Calculated properties

Crystal; Space group; System; Theory; Remark; Surface energy per unit area [J m-2]
Ti₂N₂O; Cc, #9; (010) face, 10.3 Å thick layer; DFT-PBE; -; 1.1
Ru₂Pt; Immm, #71; (010) face, 3.8 Å thick layer; LDA+SOC; doubtful: it includes the strain energy of another functional's geometry; 3.3